With rev-vdW-DF2, we obtain for TaCl4(ads) → TaCl3(ads) + Cl(ads) on Si-terminated TaSi2(10-12) a Ta-Cl distance in the transition state (breaking bond) of 3.14 Å, a magnitude of the transition state's imaginary frequency (rigid slab) of 23 cm-1, a net Bader charge on the adsorbate in the transition state of -1.26 e and a zero-point correction to the forward barrier of 0.00 eV.